Calculations on a substitutional Mg impurity at the In site in In2SnTe (I-42d, tetragonal) with derived from HSE06, and from the study of a defect (r2SCAN+rVV10, against HSE06's band edges) yield a formation energy of ionized Mg at the VBM of 1.37 eV.